DFT results

At the r2SCAN with HSE06 band edges level, interstitial S in chalcopyrite AgAlS2 in I-42d shows a no. of unpaired e⁻ (charge +2) of 0.00, a no. of unpaired e⁻ (charge +1) of 1, a no. of unpaired e⁻ (charge 0) of 0.00 and a no. of unpaired e⁻ (charge -2) of 0.00.
At the r2SCAN with HSE06 band edges level, Va<sub>Ti</sub> in karrooite (MgTi<sub>2</sub>O<sub>5</sub>) (remark: further charges may be stable) shows a no. of unpaired e⁻ (charge +2) of 0.00, a no. of unpaired e⁻ (charge +1) of 1, a no. of unpaired e⁻ (charge 0) of 0.00, a no. of unpaired e⁻ (charge -1) of 1, a no. of unpaired e⁻ (charge -2) of 0.00 and a no. of unpaired e⁻ (charge -3) of 1.
At the r2SCAN level, Mo interstitial migration in Se1 Zn1 (q=+1, unpaired electrons: 1) (remark: The search reached its limit of time before it had tried every likely hop, so a lower path is likelier than usual; If the spin changes on the way, to 3 unpaired electrons, the barrier in r2SCAN could be as low as 0.98 eV; If the spin changes on the way, to 5 unpaired electrons, the barrier in r2SCAN could be as low as 0.67 eV) shows an energy barrier for three-dimensional migration of 1.48 eV.
At the r2SCAN+U level, Fe2 O5 P1 in C2/c, #15 shows a total magnetic moment per atom of 0.00 Bohr magnetons per atom.
At the r2SCAN with HSE06 band edges level, Al vacancy in MgAl2O4 spinel in Fd-3m shows a ZPL position for electron capture by a center of charge -2 of 3.50 eV, a reorganisation energy λ for electron capture by a centre of charge -2 of 1.28 eV, an average phonon energy for electron capture in charge state -2 of 74 meV, a lower bound on the Huang–Rhys factor S for electron capture in charge state -2 of 17.2, a classical barrier for nonradiative electron capture in the -2 charge state of 0.97 eV and a free-to-bound emission peak (radiative electron capture, initial q = -2) of 2.22 eV.
According to r2SCAN, the (021) surface of YSc4O in Cmcm (ending in Y over Sc) has a surface formation energy of 1.14 J m-2.
According to r2SCAN+U, the (010) surface of TaVO4 in P2/c (ending in 2 O over V) has a surface formation energy of 1.32 J m-2.
According to r2SCAN with HSE06 band edges, Li<sub>Sr</sub> in O2 Sb2 Se3 Sr2 in C2/m, #12 (under the most favorable growth conditions for the defect) (remark: By its imaginary polar vibration the perfect crystal would distort at 0 K, and these numbers are for the undistorted form) has an E<sub>f</sub>(q = 0, E<sub>F</sub> = E<sub>VBM</sub>) of 0.41 eV and an E<sub>f</sub>(q = -1, E<sub>F</sub> = E<sub>VBM</sub>) of 0.42 eV.
At the r2SCAN+rVV10 with HSE06 band edges level, Zn<sub>In</sub> in In1 P1 (under the most favorable growth conditions for the defect) shows a ΔH<sub>f</sub> (E<sub>F</sub> = E<sub>VBM</sub> + E<sub>g</sub>/2) of 0.30 eV.
At the r2SCAN level, a F12 O1 Tl2 Zr3(01-12) slab in R-3m, #166 (outermost layer 2 F, subsurface Zr, F, TlF<sub>2</sub> and 3 F, from the bulk band edges) shows a VBM depth below vacuum of 8.24 eV.
At the HSE06 level, Co<sub>Mg</sub> in high-pressure clinoenstatite (MgSiO<sub>3</sub>) (reduced coordinates (0, 0.1, 0.25), position 4e) shows a (0/+1) defect level above the top of the valence band of 1.32 eV, a (0/+1) defect level below the bottom of the conduction band of 5.32 eV, a (−1/0) defect level above the top of the valence band of 5.80 eV and a (−1/0) defect level below the bottom of the conduction band of 0.84 eV.
At the r2SCAN with HSE06 band edges level, O<sub>S</sub> in Fe1 P1 S1 in P2<sub>1</sub>/c, #14 (remark: further charges may be stable) shows a (+1/+2) defect level above the top of the valence band of 0.60 eV, a (+1/+2) defect level below the bottom of the conduction band of 0.59 eV, a (0/+1) defect level above the top of the valence band of 0.65 eV, a (0/+1) defect level below the bottom of the conduction band of 0.55 eV, a (−1/0) defect level above the top of the valence band of 0.86 eV and a (−1/0) defect level below the bottom of the conduction band of 0.34 eV.
According to r2SCAN with HSE06 band edges, Br<sub>i</sub> in Br3 Li6 N1 in Ibca, #73 has a ZPL position for electron capture by a center of charge 0 of 2.27 eV and a reorganisation energy λ for electron capture by a centre of charge 0 of 2.14 eV.
According to PBE0, the (F<sub>i</sub> + Ge<sub>In</sub>) complex in cubic In<sub>2</sub>O<sub>3</sub> (remark: Ge_In–F_i can rearrange into a lower defect) has a (0/+1) defect level above the top of the valence band of 1.07 eV.
At the HSE06 level, Al on Zr's site next to Ta on Hf's site in HfZrO4 in Pc (an ordered alloy) (remark: the host may rearrange around Al_Zr–Ta_Hf(+2); the host may rearrange around Al_Zr(+1)) shows a binding energy of the complex (energy cost of separating the pair) for Al<sub>Zr</sub><sup>+1</sup> + Ta<sub>Hf</sub><sup>+1</sup> -> (Al<sub>Zr</sub>–Ta<sub>Hf</sub>)<sup>+2</sup> of 0.10 eV.
According to HSE06, the (P<sub>Si</sub> + C<sub>Si</sub>) complex in β-Si<sub>3</sub>N<sub>4</sub> (remark: C_Si–P_Si(-5) can rearrange into a lower defect; C_Si–P_Si(-5) has rearranged away from the named sites; the host may rearrange around C_Si–P_Si(-5); C_Si–P_Si(-5) may not be converged; some electrons of C_Si–P_Si(-5) may be the host's own) has a (−5/−3) defect level above the top of the valence band of 5.30 eV and a (−5/−3) defect level below the bottom of the conduction band of 0.48 eV.
According to HSE06, Au vacancy in Au3SnP7 in P21/m (site 2e at 0.07 0.25 0.32) has a (−1/0) defect level above the top of the valence band of 0.02 eV and a (−1/0) defect level below the bottom of the conduction band of 0.46 eV.
At the r2SCAN with HSE06 band edges level, Al<sub>Ta</sub> in B-Ta<sub>2</sub>O<sub>5</sub> (under the most favorable growth conditions for the defect) (remark: further charges may be stable) shows a ΔH<sub>f</sub> (E<sub>F</sub> = E<sub>VBM</sub> + E<sub>g</sub>/2) of 1.41 eV.
According to r2SCAN, spinel ZnGa<sub>2</sub>O<sub>4</sub> has a nearest-neighbour Zn–O distance of 1.97 Å and a nearest-neighbour Ga–O distance of 1.99 Å.
According to r2SCAN with HSE06 band edges, Er<sub>Zn</sub> in C1 N2 Zn1 in I-42d, #122 has a no-phonon line energy for hole trapping by the defect in charge state -1 of 3.34 eV, a reorganisation energy λ for hole capture by a centre of charge -1 of 1.09 eV, an average phonon energy for hole capture in charge state -1 of 93 meV, a classical hole capture barrier (q = -1) of 1.16 eV, a peak photon energy emitted if hole capture by the -1 charge state is radiative of 2.25 eV and an emission linewidth at 300 K for hole capture by the -1 charge state of 0.77 eV.
At the r2SCAN level, Al7 Ga1 O12 in R-3, #148 shows a nearest-neighbour Al–O distance of 1.85 Å and a nearest-neighbour Ga–O distance of 1.90 Å.
At the r2SCAN with HSE06 band edges level, Tm<sub>Sr</sub> in scheelite-type SrCrO<sub>4</sub> (remark: further charges may be stable) shows a number of unpaired electrons outside 4f shells in charge state +1 of 0.00 and a number of unpaired electrons outside 4f shells in charge state 0 of 1.
At the HSE06 level, a Ca1 Cu2 S2(0001) slab in P-3m1, #164 (outermost layer Cu, subsurface S, from the bulk band edges) shows a conduction band minimum below the vacuum level of 2.82 eV.
At the r2SCAN with HSE06 band edges level, C<sub>Si</sub> in 21R-SiC (Wyckoff position 3a at (0, 0, 0.62), chemical potentials most favourable to the defect) shows an E<sub>f</sub>(q = 0, E<sub>F</sub> = E<sub>VBM</sub>) of 3.35 eV.